First-principles data

Lu3SiN (space group Cmcm), on the lattice of Y3SiN by PBEsol → electronic DOS in a window of about ±0.2 eV centered on the Fermi energy 0.747 states/eV per atom